trimolybdenum silicide (Mo3Si) [Pm-3n], Cr3Si-type structure, in tension along [110], other stresses relaxed / r2SCAN meta-GGA (remark: this method missed its lab check; in r2SCAN an instability sets in before the peak) / ideal strength in tension (first peak of the true stress vs. strain curve) 32.1 GPa / ideal strength to Young's modulus ratio 0.096
Mo [Im-3m], ordered alloy with Ta on 1 of 16 Mo sites, neutral Mo15Ta cell of symmetry Pm-3m, in tension along [100], other stresses relaxed / RPBE (remark: not checked against measurements; earlier instabilities weren't tested) / ideal strength in tension (first peak of the true stress vs. strain curve) 27.1 GPa / engineering strain at the peak of the tensile stress–strain curve 12.5 %